DFT results

According to optB88-vdW//r²SCAN+rVV10, bis(ethylcyclopentadienyl)ruthenium adsorbed on a full inhibitor layer of butylphosphonic acid (bound by BuPO3H2 + OH* → PC4H10O3* + H2O; 0.7 per nm²) on methylated amorphous SiO2 (a model of SiOCH), with 2.8 Si-CH3 and 1.4 OH per nm² (1.45 nm² cell) (remark: not checked against measurements; one patch of a glass that a learned potential made; the slab may have a lower form) has a molecular adsorption energy (negative if bound) of -1.16 eV.